Q: What does r2SCAN+rVV10 with HSE06 band edges + a hydrogenic model with r2SCAN's band mass give for Cd on Ga's site in zinc-blende GaSb in F-43m (in the growth that favours it most, with chemical potentials relative to the elements of -0.16 eV for Cd and -0.42 eV for Ga) (remark: an unsure finite-size correction; not checked against measurements)?
A: The charge-state 0 formation energy (E_F at the VB maximum) is 0.70 eV.

Q: What does DD-PBE0 on HSE06 geometries give for Mg on Hf's site in HfO2 in Pca21 (charge -1, spin 1/2, about C1 symmetry, nucleus: Hf with 7 O at 2.02 to 2.26 Å, 2.26 Å from the atom with the most spin) (remark: this charge is never the stable one; the electron may be partly the host's own)?
A: The N↑ − N↓ in the atom's Voronoi cell is -0.011 electrons.

Task: estimate the DFT-HSE06 result for Na substituting for Zn adjacent to a vacant O site in ZnO (charge 0, spin 1/2, about Cs symmetry, nucleus: O with 4 Zn at 1.94 to 1.99 Å, 1.94 Å from the atom with the most spin, mean of 2 alike) (remark: this charge is never the stable one).
Answer: ¹⁷O HFC principal value A_ii (lowest in magnitude) -17.4 MHz, ¹⁷O HFC principal value A_ii (second largest in magnitude) -17.5 MHz, ¹⁷O principal hyperfine coupling constant (largest in magnitude) -29.8 MHz and core contribution to the ¹⁷O Fermi contact term 3.02 MHz

Task: estimate the HSE06-D3(BJ)//r2SCAN+rVV10 result for the ligand transfer F* + Zn(C2H5)2 → C2H5* + ZnF(C2H5), which hands C2H5 to a top Hf atom (originally bonded to 6 F) on HfF4 (100) surface (1.52 nm² cell) (remark: r2SCAN+rVV10 missed its lab check on barriers; a higher saddle may lie on the way; the barrier may be largely the molecule's release from another site).
Answer: forward activation barrier starting from the adsorbed reactant 0.17 eV, transition state energy with respect to the separated reactants -0.62 eV, reverse activation barrier relative to the adsorbed products 0.41 eV and overall energy barrier, desorption included (largest energy rise from any state to any later state) 1.89 eV

Task: estimate the CCSD(T) with measured sublimation enthalpies and rev-vdW-DF2's formation energy of the solid result for the reaction 4/3 Al(C2H5)3(g) + NiCp(NO)(g) → NiAl(s) + 1/3 AlCp(g) + 2/3 CpH(g) + 4 C2H4(g) + 5/3 H2(g) + NO(g).
Answer: Δ_rH(298 K) 2.80 eV

Q: What does HSE06 at r2SCAN's lattice give for Al substituting for Hf adjacent to Si substituting for Hf in ordered Hf0.5Zr0.5O2 in Pc (polar orthorhombic phase, Hf and Zr in alternate (001) planes, charge -1, C1 symmetry, local vibrational mode: the 2nd highest of 3, mainly a stretch of O-Si) (remark: its lab check passed, but had no case like this)?
A: The harmonic frequency is 897 cm^-1.

Task: estimate the optB88-vdW//rev-vdW-DF2 result for the reaction Ru(dmpd)2* → Ru(CH3C(CH2)CHC(CH2)CH2)(dmpd)* + H* on Ru(10-15) precovered with 1.2 dmpd per nm² (1.69 nm² cell, dmpd: 2,4-dimethylpentadienyl) (remark: the same calculation in rev-vdW-DF2 missed its lab check on clean surfaces' barriers; it binds differently on the clean surface).
Answer: difference in gas-referenced transition-state energy between the covered and clean surfaces (covered − clean) 0.96 eV

Task: estimate the RPBE//rev-vdW-DF2 result for HCOOH* dissociation into HCO* and OH* on Br-precovered Mo(321) (6.3 Br/nm²) (1.11 nm² cell).
Answer: activation barrier for the back reaction starting from separately adsorbed products 1.98 eV and difference in gas-referenced transition-state energy between the covered and clean surfaces (covered − clean) 1.32 eV

Q: What does HSE06-D3(BJ)//r2SCAN+rVV10 give for the etch step H2O2(g) → H2O (near the surface, with no covalent bond to it) + O (on the site's own Si and its neighbour H), with the surface's Si-H (the named bond) parted (the first reaction of H2O2 near the Si-H end group's bond of (*Si)(*SiH)2SiH) on Si(110) surface with each topmost Si atom bonded to one H atom (1.25 nm² cell) (remark: not checked against measurements)?
A: The adsorption energy E_ads before reaction (negative = exothermic) is -0.18 eV and the relative energy of the product (separated reactants = 0) is -4.43 eV.

Task: estimate the DFT-HSE06 result for Cd substituting for Ti in tetragonal SrTiO3 in I4/mcm (net spin 0 μB at charge 0 and 1 μB at charge -1) (remark: one charge is never the lowest (negative U); one vibration describes it poorly; depends on the cell's size; may include a distortion of the host itself; from an extrapolated curve; such values missed their lab check).
Answer: Huang-Rhys parameter for charge state 0, from the relaxed geometry of charge state -1 39 and Huang-Rhys parameter for charge state -1, from the relaxed geometry of charge state 0 110

Task: estimate the DFT-r2SCAN result for a Ga atom (bonded to 4 O; to 5 O without the defect; 2.59 Å from the defect) at an O vacancy with two H 4.2 and 7.2 Å away (charge +2; as one H on metal and a hydroxyl; the missing O was bonded to 3 Ga; the metals nearest to the vacant site are Ga at 1.9 Å, Ga at 2.2 Å, Ga at 2.3 Å, Ga at 3.0 Å and Ga at 3.0 Å) in amorphous In-Ga oxide (In:Ga = 1:5) (remark: such values missed their lab check; a learned potential made the glass).
Answer: NQCC C_Q for Ga-71 19.8 MHz and electric field gradient asymmetry parameter 0.62

Q: What does r2SCAN+rVV10 give for the band of the bend of OH bonded to Ga and In (the 4th highest in wavenumber of 4 such; 2 modes per cell) at the reacting site after the step O-H* + WF6 → O-WF5* + HF on amorphous InGaZnO4 surface with 6.9 OH groups per nm² (1.2 nm² cell) (remark: such values missed their lab check in r2SCAN+rVV10; one small patch, and a learned potential made the glass; the product may have lower forms)?
A: The intensity-weighted ⟨ν̃_harm⟩ is 488 cm^-1 and the ν̃_harm with H replaced by ²H is 409 cm^-1.

Q: What does DFT-HSE06 give for substitutional Ga on the Si site near the interface of Si3N4 on the polar faces of Al0.25Ga0.75N (3.7 Å into the amorphous Si3N4 from interface 2, the N face, (000-1), of Al0.25Ga0.75N against Si3N4, at a site bonded to 4 N) (remark: one site in one model; shallow levels aren't counted)?
A: The lowest-energy charge state over the entire Al0.25Ga0.75N bandgap is -1 e.

Q: What does LDA on PBEsol geometries give for antisite mixing between the sublattices of cubic Ni3Al in Pm-3m (long-range order parameter 0.74, where 1 is ordered and 0 random, begun with parallel moments) (remark: any ferromagnetism of this host is weak, and may not be real)?
A: The average local moment magnitude is 0.08 Bohr magnetons and the largest local magnetic moment magnitude is 0.38 Bohr magnetons.

Task: estimate the r2SCAN+rVV10 result for the reaction Si-Si + H2S → Si-SH + H-Si of one molecule with one Si-Si bond in hydrogenated amorphous silicon, with 10% H (modelled as H12Si108) (at one 2.36 Å bond picked as typical, with the attacked Si bonded to 4 Si, and the leaving Si to 4 Si at angles of 88°, 102° and 111° to the bond) (remark: barely checked against measurements; a learned potential made the glass; other bonds change too; some cells of the glass have a lower form; probably about 0.2 eV too low, to judge by coupled cluster on molecules).
Answer: energy of the transition state with respect to the separated reactants (free molecule and glass) 2.80 eV

Q: What does DFT (LDA) give for a CuInP2S6-type monolayer of CuGaP2S6 (in a form with no polar shift, on its own relaxed lattice) (remark: not checked against measurements)?
A: The energy difference ΔE vs. the polar structure is 142.01 meV per 10-atom cell.

Task: estimate the G0W0@ωB97X-D3(BJ)//ωB97X-D3(BJ) result for gaseous SnMeCl (name: chloro(methyl)tin) (remark: not checked against measurements).
Answer: binding energy of occupied level 2 counted down from the HOMO, degenerate levels counted once 11.3 eV, binding energy of occupied level 3 counted down from the HOMO, degenerate levels counted once 11.7 eV, binding energy of occupied level 4 counted down from the HOMO, degenerate levels counted once 14.2 eV, binding energy of occupied level 5 counted down from the HOMO, degenerate levels counted once 15.2 eV, binding energy of occupied level 6 counted down from the HOMO, degenerate levels counted once 22.2 eV and binding energy of occupied level 7 counted down from the HOMO, degenerate levels counted once 24.1 eV

Q: What does LAK on r2SCAN geometries give for an O atom (bonded to 1 Ga and 2 Zn; to 1 Ga and 3 Zn without the defect; 2.14 Å from the defect) at an O vacancy (charge +2; the missing O was bonded to 2 Ga and 2 Zn; nearest metals Zn at 2.1 Å, Ga at 2.2 Å, Ga at 2.5 Å, Zn at 2.6 Å and Zn at 3.1 Å) in amorphous gallium-zinc oxide (1:2 Ga:Zn) (remark: such values missed their lab check; a learned potential made the glass; includes a lasting rearrangement of the glass)?
A: The nuclear quadrupole coupling constant C_Q of ¹⁷O is 3.85 MHz.

Task: estimate the r2SCAN+rVV10//rev-vdW-DF2 result for the decomposition of adsorbed Mo(NH2)(PF3) to adsorbed Mo(NH2) and PF3 over the Mo/N-terminated (001) surface of β-Mo2N (remark: this method puts whole depositions too far uphill).
Answer: energy change of the surface reaction, each species adsorbed on its own 0.38 eV

Q: What does ωB97M-V//ωB97X-D3(BJ) give for the homogeneous gas-phase protolytic reaction between Hf(CH3O)(OH)3 and H2O producing Hf(OH)4 and CH3OH?
A: The Eckart transmission coefficient for the highest-energy transition state at 100 °C is 1, the Eckart transmission coefficient for the highest-energy transition state at 200 °C is 1, the Eckart transmission coefficient for the highest-energy transition state at 300 °C is 1 and the Eckart transmission coefficient for the highest-energy transition state at 400 °C is 1.

Q: What does one-shot HSE06 on r2SCAN+rVV10 orbitals and geometries give for a free-standing (001) film of 6 cation layers cut from monoclinic (P21/c) Hf0.5Zr0.5O2 (Hf and Zr in alternate planes, 2×1 cell, bare, doped with 2 Y for Hf and 1 O vacancy per 53 Å² cell, dopants in the outermost cation layer at the face with the lower vacuum level before doping) (remark: not checked against measurements)?
A: The dopant formation energy with bixbyite Y2O3 as source and monoclinic HfO2 as sink is -0.089 eV per Y.

Task: estimate the r2SCAN+rVV10 result for one H2O molecule in amorphous GeO2 (at one cell's bottleneck, centred 2.72 Å from the nearest atom of the undisturbed glass, closest contact H to O 1.99 Å, at the transition state) (remark: a learned potential made the glass; what the saddle joins is unconfirmed; one of the path's saddles is unconfirmed, so the barrier may be too low; a lower path may be missing).
Answer: 7th highest harmonic normal-mode frequency of the gas species with the glass network fixed 160 cm^-1 and 8th highest harmonic normal-mode frequency of the gas species with the glass network fixed 120 cm^-1

Q: What does LAK on r2SCAN geometries give for an O atom (bonded to 3 Ga; 3.41 Å from the defect) at interstitial H (charge -1; as H on metal; nearest metals Ga at 1.5 Å, Zn at 2.1 Å, Ga at 2.5 Å, Ga at 2.8 Å and Ga at 2.9 Å) in amorphous gallium-zinc oxide (5:1 Ga:Zn) (remark: such values missed their lab check; a learned potential made the glass; usually not the lowest form at this charge)?
A: The nuclear quadrupole coupling constant C_Q of ¹⁷O is 3.28 MHz.

Task: estimate the r2SCAN on r2SCAN+rVV10 geometries result for 2H-MoS2 (space group P63/mmc) with W replacing 4.17% of the Mo atoms (7.7×10²⁰ cm⁻³) (bulk layered crystal, periodic array of neutral dopants, at the undoped r2SCAN+rVV10 lattice, no spin-orbit coupling) (remark: the same calculation in HSE06 missed its lab check).
Answer: calculated Δ(E_C − E_V) on doping for the host-like band edges 0.002 eV

Task: estimate the DFT-r2SCAN result for Ti-doped rutile GeO2 (P42/mnm) with 2.08% of the Ge sites substituted (7.5×10²⁰ cm⁻³) (periodic array of neutral dopants, at the undoped r2SCAN lattice, no spin-orbit coupling) (remark: not checked against measurements).
Answer: doping-induced valence band edge shift (aligned at the host cores) -0.002 eV, Bloch character retained by the valence band edge 100 %, Ti character of the VBM 0.0 %, change in CBM energy due to doping, with the host atom cores as reference 0.093 eV, spectral weight P_Km(k) of the conduction band edge state 95 % and fraction of the conduction band edge state on titanium 1.5 %

Task: estimate the DFT-PBEsol result for the band of the free N-H stretch of hydrogen-bonded NH2 bonded to Si (the higher in wavenumber of 2 such; one mode per cell) at the reacting site after the step N-HfCl(NH2)2* + NH3 → N-Hf(NH2)3* + HCl (earlier: HfCl4 binds at N-H and loses Cl as HCl, then NH3 replaces the grafted group's Cl with NH2, releasing HCl (twice)) on β-Si3N4(0001) with 6.0 NH2 and 6.0 NH per nm² (1.5 nm² cell) (remark: such values missed their lab check in r2SCAN+rVV10; the product may have lower forms).
Answer: harmonic vibrational frequency 3448 cm^-1

Task: estimate the HSE06 on r2SCAN geometries result for an In atom (neighbours O at 2.02, 2.05, 2.12 and 2.15 Å; nearest metal Zn at 3.14 Å; 3.97 Å from the defect) at an O vacancy with one H 2.2 Å away (charge 0; as H on metal; the missing O was bonded to 2 Ga and 1 Zn; the metals nearest to the vacant site are Ga at 1.9 Å, Zn at 2.5 Å, Ga at 2.7 Å, Zn at 3.1 Å and Zn at 3.2 Å) in amorphous indium gallium zinc oxide with an atomic ratio of In:Ga:Zn = 1:1:2 (remark: a learned potential made the glass; this form is never the stable one in HSE06).
Answer: s-orbital spin population in the atom's PAW sphere 0.002 electrons, p contribution to the atom's net spin in its projector augmented-wave (PAW) sphere 0.001 electrons and d component of the site-projected spin magnetisation (PAW sphere) 0.000 electrons

Task: estimate the RPBE//rev-vdW-DF2 result for RhH(PF3)4 on Rh(111) with 7.6 preadsorbed H atoms per nm² (1.57 nm² cell) (remark: the same calculation in rev-vdW-DF2 missed its lab check on clean surfaces; it binds differently on the clean surface).
Answer: shift in adsorption energy vs. the clean surface (positive if weaker) -0.25 eV

Q: What does r2SCAN with half a core hole give for an O atom (neighbours Zn at 1.98 Å (which has 4 O), Zn at 2.08 Å (4 O), In at 2.14 Å (6 O), In at 2.16 Å (6 O)) in amorphous In-Ga-Zn oxide (In:Ga:Zn = 3:1:2) (defect-free, quenched sample 6, 1 eV broadening, energy scale calibrated to ZnO's measured peak) (remark: such values missed their lab check; a learned potential made the glass)?
A: The onset energy of the oxygen K-edge NEXAFS spectrum at the 0.25 Mb level is 531.81 eV, the O K-edge XAS centroid (528–548 eV) is 538.40 eV, the 1st peak energy in O K-XANES (of 3 peaks) is 533.6 eV, the position of the 2nd of 3 oxygen K-edge absorption peaks is 536.7 eV and the O K-edge absorption peak energy (3rd of 3 peaks) is 538.7 eV.

Task: estimate the RPBE on r2SCAN geometries result for Au on Ta's site in TaB2 in P6/mmm (remark: not checked against measurements).
Answer: solution energy of Au relative to bulk Au and bulk Ta 4.90 eV

Q: What does r2SCAN+rVV10 on rev-vdW-DF2 geometries give for an ordered monolayer of the phosphonic acid C12H27O3P (R-PO(OH)2 → RPO3H* + ½ H2, R = dodecyl) on pristine ZrN(100) (3.18 molecules per nm², 1 per cell) (remark: not checked against measurements)?
A: The per-molecule reaction energy ΔE_r (from the uncoated surface and gaseous reactant, ΔE_r < 0 favorable) is -5.07 eV and the work function of the unfunctionalized surface is 2.28 eV.

Task: estimate the optB86b-vdW on r2SCAN geometries result for Mn migration by the interstitial mechanism in Ti3SiC2 in P63/mmc (remark: not checked against measurements).
Answer: E_m in the (001) plane 0.87 eV, upper bound on the migration barrier for three-dimensional diffusion 5.46 eV and highest saddle-point energy along the Mn diffusion path relative to bulk Mn 2.23 eV